Computed values

r2SCAN+D3(BJ) gives HgZnSe2 [C2/m, No. 12] a closest interatomic contact involving mercury of 2.698 angstrom.